DFT results

ZrMo₂O₈ (zirconium molybdate) in P3̄m1, 2D form, 2 layers | r2SCAN+D3(BJ) | electron affinity: 5.6 eV